Simulation summary

Q: What does PBE give for Zr on the Y site (site 1 of 2) in YGaAlN₃ [Cm, no. 8] (with 16.7% zirconium)?
A: The lattice constant a is 5.835 Å, the lattice constant b is 10.28 Å, the lattice constant c is 5.183 Å, the mean distance from the doped site to its 4 nearest neighbours is 2.180 Å and the change in volume per atom is -1.000 %.

Task: estimate the PBEsol result for the (100) facet of GaAl₂As₃ [I4̄m2, no. 119] (4.0 Å slab).
Answer: electron affinity 3.79 eV